Simulation summary

| crystal | symmetry | case | theory | remark | result |
|---|---|---|---|---|---|
| diamond cubic elemental silicon | - | complex of a substitutional arsenic impurity and an interstitial nitrogen atom, lowest-energy configuration for each charge state | HSE06 | the pair may not be bound | lowest principal elastic dipole moment at charge +2 and EF = Ev (positive sign: defect expands the lattice) -7.5 eV; median eigenvalue of Pij for q = +2 and EF = Ev (positive = lattice expansion) 7.4 eV; maximum eigenvalue of the elastic dipole tensor Pij for q = +2 and EF = E_VBM (positive = expansive) 15.2 eV |
| c-boron nitride | - | complex of a nitrogen monovacancy and an interstitial hydrogen atom, lowest-energy configuration for each charge state | r2SCAN | not checked against measurements | lowest principal elastic dipole moment at charge +1 and EF = Ev (positive sign: defect expands the lattice) 1.9 eV; median eigenvalue of Pij for q = +1 and EF = Ev (positive = lattice expansion) 1.9 eV; maximum eigenvalue of the elastic dipole tensor Pij for q = +1 and EF = E_VBM (positive = expansive) 13.0 eV |
| α-gallium mononitride | - | platinum dopant on a gallium site, lowest-energy configuration for each charge state | HSE06 | not checked against measurements | lowest principal elastic dipole moment at charge +1 and EF = Ev (positive sign: defect expands the lattice) 0.6 eV; median eigenvalue of Pij for q = +1 and EF = Ev (positive = lattice expansion) 8.8 eV; maximum eigenvalue of the elastic dipole tensor Pij for q = +1 and EF = E_VBM (positive = expansive) 10.7 eV |
| wurtzite zinc monoxide | P6_3mc | complex of a nitrogen dopant on an oxygen site and a nitrogen dopant on an oxygen site, lowest-energy configuration for each charge state | r2SCAN | not checked against measurements | lowest principal elastic dipole moment at charge -1 and EF = Ev (positive sign: defect expands the lattice) -2.4 eV; median eigenvalue of Pij for q = -1 and EF = Ev (positive = lattice expansion) 0.6 eV; maximum eigenvalue of the elastic dipole tensor Pij for q = -1 and EF = E_VBM (positive = expansive) 1.5 eV |
| 4H-carborundum | - | complex of an oxygen dopant on a carbon site and a phosphorus dopant on a silicon site, lowest-energy configuration for each charge state | HSE06 | not checked against measurements | lowest principal elastic dipole moment at charge +1 and EF = Ev (positive sign: defect expands the lattice) -9.9 eV; median eigenvalue of Pij for q = +1 and EF = Ev (positive = lattice expansion) -4.3 eV; maximum eigenvalue of the elastic dipole tensor Pij for q = +1 and EF = E_VBM (positive = expansive) 16.7 eV |
| wurtzite AlN | P63mc | Cl on N's site, in its lowest form at each charge | r2SCAN | not checked against measurements | minimum principal component of the elastic dipole tensor for q = 0 (positive = expansive) 12.2 eV; intermediate principal elastic dipole component, charge 0 (sign convention: positive = expansive) 12.2 eV; maximum eigenvalue of the elastic dipole tensor Pij for q = 0 (positive = expansive) 24.8 eV |
| θ-aluminum(III) oxide | - | magnesium dopant on an aluminum site, lowest-energy configuration for each charge state | DD-r2SCAN | the supercell may bias an open shell's anisotropy; not checked against measurements | lowest principal elastic dipole moment at charge +1 and EF = Ev (positive sign: defect expands the lattice) 5.6 eV; median eigenvalue of Pij for q = +1 and EF = Ev (positive = lattice expansion) 11.9 eV; maximum eigenvalue of the elastic dipole tensor Pij for q = +1 and EF = E_VBM (positive = expansive) 14.1 eV |
| HfSiO4 | I41/amd | vacancy of O next to interstitial H, in its lowest form at each charge | HSE06 | not checked against measurements | lowest principal elastic dipole moment at charge -3 and EF = Ev (positive sign: defect expands the lattice) 2.8 eV; median eigenvalue of Pij for q = -3 and EF = Ev (positive = lattice expansion) 8.5 eV; maximum eigenvalue of the elastic dipole tensor Pij for q = -3 and EF = E_VBM (positive = expansive) 14.9 eV |
| CuAu-I ordered In0.5Ga0.5As | - | interstitial hydrogen atom, ordered alloy, ground-state structure in each charge state | DD-r2SCAN | not checked against measurements | lowest principal elastic dipole moment at charge +1 and EF = Ev (positive sign: defect expands the lattice) 3.2 eV; median eigenvalue of Pij for q = +1 and EF = Ev (positive = lattice expansion) 5.1 eV; maximum eigenvalue of the elastic dipole tensor Pij for q = +1 and EF = E_VBM (positive = expansive) 9.5 eV |
| zinc-blende gallium monoarsenide | F-43m | complex of an arsenic-on-gallium antisite defect and a gallium monovacancy, lowest-energy configuration for each charge state | HSE06 | - | minimum principal component of the elastic dipole tensor for q = 0 (positive = expansive) -9.7 eV; intermediate principal elastic dipole component, charge 0 (sign convention: positive = expansive) -4.5 eV; maximum eigenvalue of the elastic dipole tensor Pij for q = 0 (positive = expansive) -3.1 eV |
| InGaZnO4 | P2/m | Al on Zn's site next to a vacancy of In, with its cations ordered, in its lowest form at each charge | DD-r2SCAN | the supercell may bias an open shell's anisotropy; not checked against measurements | lowest principal elastic dipole moment at charge -1 and EF = Ev (positive sign: defect expands the lattice) -8.2 eV; median eigenvalue of Pij for q = -1 and EF = Ev (positive = lattice expansion) -4.3 eV; maximum eigenvalue of the elastic dipole tensor Pij for q = -1 and EF = E_VBM (positive = expansive) -1.0 eV |
| HfO2 | Pca21 | Mg on Hf's site next to a vacancy of O, in its lowest form at each charge | DD-r2SCAN | not checked against measurements | lowest principal elastic dipole moment at charge -2 and EF = Ev (positive sign: defect expands the lattice) -4.9 eV; median eigenvalue of Pij for q = -2 and EF = Ev (positive = lattice expansion) -2.1 eV; maximum eigenvalue of the elastic dipole tensor Pij for q = -2 and EF = E_VBM (positive = expansive) 4.6 eV |
| beta-trisilicon tetranitride | - | aluminum dopant on a silicon site, lowest-energy configuration for each charge state | DD-r2SCAN | the supercell may bias an open shell's anisotropy; not checked against measurements | minimum principal component of the elastic dipole tensor for q = 0 (positive = expansive) 5.2 eV; intermediate principal elastic dipole component, charge 0 (sign convention: positive = expansive) 8.2 eV; maximum eigenvalue of the elastic dipole tensor Pij for q = 0 (positive = expansive) 11.5 eV |
| khatyrkite (copper dialuminide) | - | cadmium dopant on a copper site | PBEsol | not checked against measurements | lowest principal value of the force dipole tensor (positive when it dilates the crystal) 8.6 eV; intermediate eigenvalue of the elastic dipole tensor (positive for lattice expansion) 8.6 eV; P1 (elastic dipole principal values ordered P1 ≥ P2 ≥ P3, positive for dilatation of the crystal) 10.8 eV |
| α-quartz SiO2 | P3221 | P on Si's site, in its lowest form at each charge | r2SCAN | not checked against measurements | lowest principal elastic dipole moment at charge +1 and EF = Ev (positive sign: defect expands the lattice) -4.0 eV; median eigenvalue of Pij for q = +1 and EF = Ev (positive = lattice expansion) -1.9 eV; maximum eigenvalue of the elastic dipole tensor Pij for q = +1 and EF = E_VBM (positive = expansive) -1.6 eV |
| monoclinic zirconium(IV) oxide | P2_1/c | complex of a carbon dopant on an oxygen site and a carbon dopant on an oxygen site, lowest-energy configuration for each charge state | HSE06 | not checked against measurements | minimum principal component of the elastic dipole tensor for q = 0 (positive = expansive) 2.3 eV; intermediate principal elastic dipole component, charge 0 (sign convention: positive = expansive) 9.0 eV; maximum eigenvalue of the elastic dipole tensor Pij for q = 0 (positive = expansive) 20.7 eV |
| monoclinic gallium sesquioxide | - | silver dopant on a gallium site, lowest-energy configuration for each charge state | r2SCAN | the supercell may bias an open shell's anisotropy; not checked against measurements | lowest principal elastic dipole moment at charge -1 and EF = Ev (positive sign: defect expands the lattice) 9.8 eV; median eigenvalue of Pij for q = -1 and EF = Ev (positive = lattice expansion) 10.6 eV; maximum eigenvalue of the elastic dipole tensor Pij for q = -1 and EF = E_VBM (positive = expansive) 15.8 eV |
| zinc-blende Si0.5Ge0.5 | F-43m | complex of a phosphorus dopant on a germanium site and an interstitial oxygen atom, ordered alloy, ground-state structure in each charge state | r2SCAN | not checked against measurements | lowest principal elastic dipole moment at charge +1 and EF = Ev (positive sign: defect expands the lattice) -0.4 eV; median eigenvalue of Pij for q = +1 and EF = Ev (positive = lattice expansion) -0.4 eV; maximum eigenvalue of the elastic dipole tensor Pij for q = +1 and EF = E_VBM (positive = expansive) 12.5 eV |
| zircon (ZrSiO4) | - | zirconium monovacancy, lowest-energy configuration for each charge state | HSE06 | not checked against measurements | lowest principal elastic dipole moment at charge -2 and EF = Ev (positive sign: defect expands the lattice) 4.0 eV; median eigenvalue of Pij for q = -2 and EF = Ev (positive = lattice expansion) 16.0 eV; maximum eigenvalue of the elastic dipole tensor Pij for q = -2 and EF = E_VBM (positive = expansive) 17.1 eV |
| α-titanium | P6_3/mmc | interstitial fluorine atom, lowest-energy structure on the migration pathway | PBEsol | this method missed its lab check | lowest principal value of the force dipole tensor (positive when it dilates the crystal) 4.2 eV; intermediate eigenvalue of the elastic dipole tensor (positive for lattice expansion) 4.2 eV; P1 (elastic dipole principal values ordered P1 ≥ P2 ≥ P3, positive for dilatation of the crystal) 6.6 eV |
| molybdenum (Mo) | Im-3m | complex of a substitutional nickel impurity and the vacancy, lowest-energy structure on the migration pathway | PBEsol | this method missed its lab check | lowest principal value of the force dipole tensor (positive when it dilates the crystal) -17.9 eV; intermediate eigenvalue of the elastic dipole tensor (positive for lattice expansion) -17.3 eV; P1 (elastic dipole principal values ordered P1 ≥ P2 ≥ P3, positive for dilatation of the crystal) -17.3 eV |
| hexagonal lanthanum sesquioxide | P-3m1 | complex of a germanium dopant on a lanthanum site and a lanthanum monovacancy, lowest-energy configuration for each charge state | HSE06 | not checked against measurements | lowest principal elastic dipole moment at charge -2 and EF = Ev (positive sign: defect expands the lattice) -6.6 eV; median eigenvalue of Pij for q = -2 and EF = Ev (positive = lattice expansion) -2.1 eV; maximum eigenvalue of the elastic dipole tensor Pij for q = -2 and EF = E_VBM (positive = expansive) 4.1 eV |
| bixbyite In2O3 | Ia-3 | interstitial S, in the lowest form on its migration path | HSE06 | a rival form or path lies close; not checked against measurements | lowest principal elastic dipole moment at charge +2 and EF = Ev (positive sign: defect expands the lattice) 14.1 eV; median eigenvalue of Pij for q = +2 and EF = Ev (positive = lattice expansion) 23.4 eV; maximum eigenvalue of the elastic dipole tensor Pij for q = +2 and EF = E_VBM (positive = expansive) 28.0 eV |
| zinc-blende GaP | F-43m | Mn on Ga's site, in its lowest form at each charge | HSE06 | not checked against measurements | minimum principal component of the elastic dipole tensor for q = 0 (positive = expansive) -1.9 eV; intermediate principal elastic dipole component, charge 0 (sign convention: positive = expansive) 3.3 eV; maximum eigenvalue of the elastic dipole tensor Pij for q = 0 (positive = expansive) 3.3 eV |
| ordered Hf0.5Zr0.5O2 | Pc | complex of a fluorine dopant on an oxygen site and a nitrogen dopant on an oxygen site, ordered alloy, ground-state structure in each charge state | HSE06 | not checked against measurements | minimum principal component of the elastic dipole tensor for q = 0 (positive = expansive) -1.8 eV; intermediate principal elastic dipole component, charge 0 (sign convention: positive = expansive) 4.8 eV; maximum eigenvalue of the elastic dipole tensor Pij for q = 0 (positive = expansive) 6.2 eV |
| carbon (C) | Fd-3m | interstitial germanium atom, lowest-energy structure on the migration pathway | r2SCAN | a rival form or path lies close; this method missed its lab check | lowest principal elastic dipole moment at charge +2 and EF = Ev (positive sign: defect expands the lattice) 41.6 eV; median eigenvalue of Pij for q = +2 and EF = Ev (positive = lattice expansion) 52.8 eV; maximum eigenvalue of the elastic dipole tensor Pij for q = +2 and EF = E_VBM (positive = expansive) 86.6 eV |